DFT results

Calculations on an Ag_i center in β-Si3N4 (net magnetization 0 μB (q = +1), 1 μB (q = 0)) with DFT-r2SCAN (remark: such values missed their lab check) yield a free-to-bound emission linewidth at 0 K (hole capture in charge state 0) of 0.60 eV.

With DD-r2SCAN, we obtain for C on O's site in monoclinic HfO2 (P21/c) (on the O site with 3 Hf neighbours at a mean 2.08 Å, net spin 0 μB at charge +4 and 1 μB at charge +3, in a metastable form at charge +3) (remark: it has rearranged away from the named sites; the host also self-traps holes; such values missed their lab check) a free-to-bound emission linewidth at 0 K (hole capture in charge state +3) of 0.65 eV.

Calculations on a Ge_N center in wurtzite GaN (P6_3mc) (net magnetization 2 μB (q = +1), 1 μB (q = 0)) with HISS (remark: such values missed their lab check) yield a free-to-bound emission linewidth at 0 K (hole capture in charge state 0) of 0.39 eV.

With DFT-HSE06, we obtain for a Be_C center in 4H-SiC (C(k) site, total magnetization 2 μ_B (q = 0) and 1 μ_B (q = -1)) (remark: the same atoms are lower as another defect; the spin is unsure; such values missed their lab check) a free-to-bound emission linewidth at 0 K (hole capture in charge state -1) of 0.39 eV.

With DFT-HSE06, we obtain for Re on Si's site in alpha-quartz SiO2 (P3221) (net spin 1 μB at charge +2 and 2 μB at charge +1) (remark: such values missed their lab check) a PL band width W(0 K) for electron capture by the +2 state of 0.64 eV.

With DD-r2SCAN, we obtain for Au on Si's site next to interstitial H in diamond cubic Si (Fd-3m) (net spin 1 μB at charge +1 and 2 μB at charge 0) (remark: the spin is unsure; such values missed their lab check) a PL band width W(0 K) for electron capture by the +1 state of 0.10 eV and a free-to-bound emission linewidth at 0 K (hole capture in charge state 0) of 0.09 eV.

Calculations on the Vac_O-Vac_O associate in InGaZnO4 (P2/m) (no cation disorder, O site with first shell of 2 Ga + 2 Zn at mean distance 1.99 Å and O site with first shell of 2 Ga + 2 Zn at mean distance 1.99 Å, net spin moment 1 μB in charge state +1 and 0 μB in charge state 0, charge state +1 being a metastable configuration) with DD-r2SCAN (remark: one charge is never the lowest (negative U); such values missed their lab check) yield a free-to-bound emission linewidth at 0 K (hole capture in charge state 0) of 0.41 eV.

With DFT-r2SCAN, we obtain for a C_i center in monoclinic Ga2O3 (net magnetization 0 μB (q = +2), 1 μB (q = +1)) (remark: one charge is never the lowest (negative U); the host also self-traps holes; such values missed their lab check) a free-to-bound emission linewidth at 0 K (hole capture in charge state +1) of 0.61 eV.